Simulation summary

BS3Tl (#9)
functional: r2SCAN shifted to the HSE06 gap
zero-frequency electronic refractive index: 2.43
ε_∞: 5.90
optical constant n at 589 nm: 2.57
static electronic birefringence: 0.196
Δn(589 nm): 0.216
direct-transition absorption onset at α = 1 × 10⁴ cm⁻¹: 3.02 eV

AsCeCl2Cs2S3 (#62)
functional: r2SCAN+rVV10 shifted to the HSE06 gap
zero-frequency electronic refractive index: 1.94
ε_∞: 3.77
optical constant n at 589 nm: 1.99
static electronic birefringence: 0.090
Δn(589 nm): 0.107
Abbe's number: 26

Br2Cl6CsPu (#2)
functional: r2SCAN+rVV10 shifted to the HSE06 gap
zero-frequency electronic refractive index: 1.99
ε_∞: 3.96
optical constant n at 589 nm: 2.11
static electronic birefringence: 0.307
Δn(589 nm): 0.408
direct-transition absorption onset at α = 1 × 10⁴ cm⁻¹: 1.91 eV

Ag3Br8K3Mg (#166)
functional: r2SCAN+rVV10 shifted to the HSE06 gap
zero-frequency electronic refractive index: 1.81
ε_∞: 3.29
optical constant n at 589 nm: 1.85
static electronic birefringence: 0.021
Δn(589 nm): 0.025
Abbe's number: 32